Within PET-OMAD-S (machine-learned potential), a substitutional As impurity at the Si site (site 1 of 2) in AuCaSrSi3 (space group Fmmm) (1 of 12 replaced) is found to have a substitution energy of -0.11 eV. Ni substituting for Au in Au2Cu (space group I4/mmm) (1 in 18) was studied in r2SCAN+rVV10, where its substitution energy equals 0.43 eV. Zn2CdSe2Te (space group P3m1) was studied in rev-vdW-DF2, where its calculated band gap equals 0.40 eV. Within HSE06, Ge substituting for P (4-fold site) in CsCd4P3 (space group P4/mmm) (1 in 12) is found to have a calculated gap between filled and empty levels of 0.000 eV and a largest spin moment on one atom of 0.238 μB.